With HSE06 ΔSCF on r²SCAN+rVV10 geometries, we obtain for an O atom (bonded to 2 Si of the surface) of adsorbed atomic O on adsorbate-free (100) surface of Si0.5Ge0.5 with p(2×2)-ordered tilted dimers (coverage 0.82 per nm²) (remark: not checked against measurements; one random arrangement of the alloy; a bond of the surface opens) an O 1s CLS relative to O coordinated to 2 H in an isolated H2O molecule of -3.90 eV.
With r²SCAN on HSE06 geometries, we obtain for interstitial Au in alpha-Al2O3 in R-3c (charge 0, spin 1/2, about C1 symmetry, nucleus: Al with 5 O at 1.77 to 1.99 Å, 2.41 Å from the atom with the most spin) (remark: this charge is never the stable one) a site spin magnetisation (Voronoi-cell integration) of 0.035 electrons.
With B2GP-PLYP-D3(BJ)//ωB97X-D3(BJ), we obtain for the gas-phase dissociation Si(GeH3)(NMe2)3 → Si(NMe2)3 + GeH3 (remark: not checked against measurements) a bond dissociation energy at 0 K of 3.27 eV.
Calculations on HCOO adsorbed on Rh(111) precovered with 1.9 (EtCp) per nm² (1.57 nm² cell) with RPBE//rev-vdW-DF2 (remark: the same calculation in rev-vdW-DF2 missed its lab check on clean surfaces) yield a formation energy w.r.t. H2O(g) + CH4(g) + H2(g) of 1.97 eV.
With DFT-PBEsol, we obtain for the band of the symmetric B-Cl stretch of Cl bonded to B (mixed with the Si-B stretch of B bonded to two Cl and Si; the higher in wavenumber of 2 such; one mode per cell) at the reacting site after the step BCl3(g) → BCl2* + Cl* (at two bonded surface atoms (bare Si and bare Si)) on Si(110) covered with hydrogen except at the reacting site (1.3 nm² cell) (remark: not checked against measurements; the product may have lower forms) an IR intensity per cell from the dynamic dipole normal to the surface of 50 km/mol.
Calculations on a complex of scandium at the hafnium position and scandium at the hafnium position in monoclinic HfO2 in P21/c (charge -1, spin 1/2, about C1 symmetry, nucleus: O with 3 Hf at 2.04 to 2.18 Å, 2.71 Å from the atom with the most spin) with DD-PBE0 on HSE06 geometries (remark: this charge is never the stable one; the sign means little, as η is near 1) yield a nuclear quadrupole coupling constant of ¹⁷O of 1.39 MHz.
Calculations on the reaction OH* → H* + O* on Ni-terminated δ-Ni2Si(100) (axes b < a < c) precovered with 13.4 Si per nm² (1.05 nm² cell) with rev-vdW-DF2 (remark: not checked against measurements; the surface itself rearranges) yield a reaction energy with each species adsorbed separately of -0.71 eV.
With BEEF-vdW on rev-vdW-DF2 geometries, we obtain for an ordered monolayer of the thiol C10H5F17S (R-SH → RS* + H*, R = 1H,1H,2H,2H-perfluorodecyl, H* on a surface anion) on bare rutile SnO2(110) (remark: not checked against measurements; sensitive to the slab's thickness; a small difference, which magnifies errors) a ΔE_rxn per additional molecule for a coverage change from 1.86 to 2.33 nm⁻² (exothermic if negative) of -2.5 eV and a ΔE_rxn per additional molecule for a coverage change from 2.33 to 3.11 nm⁻² (exothermic if negative) of -1.8 eV.
With r²SCAN+rVV10//rev-vdW-DF2, we obtain for the reaction MoO2(acac)2* + H* → MoO2(acac)* + Hacac* on Mo(321) precovered with 7.8 H per nm² (1.67 nm² cell, Hacac: acetylacetone (enol), acac: acetylacetonate) (remark: the same calculation in rev-vdW-DF2 missed its lab check on clean surfaces' barriers; the barrier may be far too high, as the path may not begin at the reactant's lowest pose; DFT didn't follow the whole path) an activation barrier from reactants adsorbed at infinite separation of 1.84 eV.
Calculations on ZnTe:Na (F-43m, [Na] = 1.1×10²¹ cm⁻³, 6.25% of the Zn sublattice) (periodic array of neutral dopants, at the undoped r2SCAN+rVV10 lattice, no spin-orbit coupling) with HSE06 on r²SCAN geometries (remark: not checked against measurements) yield a penetration of the Fermi level into the valence band of 0.222 eV and an E_CBM − EF of 2.534 eV.
Calculations on an O atom (bonded to 3 Al at 1.73 to 1.86 Å; 2.4 Å from the defect's centre; 2.7 Å into the amorphous Al2O3 from the interface) at an O vacancy (charge 0; 4.4 Å into the amorphous Al2O3 from the interface) in a stack of amorphous Al2O3 layer on beta-Ga2O3(-201) with PBEsol ΔSCF on HSE06 geometries (remark: atoms' shifts narrowly missed their lab check; one small model of the interface; the glass has partly ordered) yield an O 1s core-level shift (CLS) referenced to the same atom in the defect-free cell of -0.19 eV, an initial-state O 1s binding energy shift relative to the same atom in the defect-free structure of 0.26 eV and a final-state contribution to the O 1s core-level shift relative to the same atom without the defect of -0.45 eV.
With PBEsol on r²SCAN geometries, we obtain for an interstitial indium atom in RhSi (rhodium silicide) in Pnma (remark: not checked against measurements; it pushes an atom of Si off its site) a heat of solution of In from bulk indium of 3.85 eV.
With HSE06 (partly with r²SCAN force constants) + T-matrix, we obtain for an interstitial boron atom in zinc blende AsGa (charge -1) (remark: not checked against measurements; the defect's scattering is probably a little low; a charged defect's resonance can depend on the cell's size; from a small supercell, whose images affect the defect strongly) a lowest frequency of resonant phonon scattering, identified from phase shifts, sharp or broad of 1.7 THz.
With hybrid DFT (HSE06), we obtain for an O atom (bonded to 3 Al at 1.81 to 1.96 Å; 4.8 Å from the defect's centre; 4.0 Å into the amorphous Al2O3 from the interface at the C face (000-1) of 4H-SiC) at an O vacancy (charge 0; 1.8 Å into the amorphous Al2O3 from the interface at the C face (000-1) of 4H-SiC) in a stack of 4H-SiC(0001)/Al2O3 interface structure (remark: one small model of the interface) a ground-state IAO charge of O of -0.87 e.
With LAK on r²SCAN geometries, we obtain for a Zn atom (bonded to 4 O; 3.83 Å from the defect) at an O vacancy (charge 0; the missing O was bonded to 1 Ga and 3 Zn; nearest metals Ga at 1.4 Å, Zn at 1.7 Å, Zn at 2.0 Å, Zn at 2.3 Å and Zn at 3.4 Å) in a-GaZnO (Ga:Zn = 1:5) (remark: such values missed their lab check; a learned potential made the glass) a nuclear quadrupole coupling constant C_Q of ⁶⁷Zn of 17.2 MHz.
Calculations on an S vacancy with added H near the interface of amorphous HfO2 on monolayer MoS2 (1.5 Å into the monolayer MoS2 from interface 1) with r²SCAN+rVV10 (remark: one site in one model; the passivant doesn't stay bonded at the defect; a broken-symmetry spin state; its depth differs with its charge; the same calculation in HSE06 missed its lab check) yield a (0/-1) charge transition level above the VBM of monolayer MoS2 of 1.59 eV.